Computed values

Calculations on a surface Ir atom (bonded to 9 Ir, and to Co of the adsorbate; 1.2 Å below the adsorbate-free surface's top heavy atom) beside intact adsorbed CoCp(CO)2 on (2×2)-O_fcc/Ir(111) at θ_O = 0.25 (areal coverage of 0.98 per square nanometer) with PBEsol ΔSCF on r2SCAN+rVV10 geometries (remark: its lab check passed, but had no case like this; at best metastable, as a reacted form is lower; a bond of the surface opens) yield an Ir 4f7/2 BE (vs. E_F, one-point calibration to experiment) of 60.32 eV and an Ir 4f7/2 chemical shift referenced to the substrate's own Ir 4f7/2 line of -0.49 eV.